Computed values

* SnAlAg2 (space group P4/mmm, #123): HISS (remark: doubtful) average vF 12.51 10⁵ m/s